First-principles data

crystal	symmetry	case	theory	surface energy σ [J/m^2]
rutile magnesium difluoride (101) surface	-	5.2-Å-thick slab	PET-MAD-S 1.6 (machine-learned potential)	0.86
zinc-blende ZnS	F-43m	(110) surface, 15.1 Å film	DFT (PBEsol)	0.53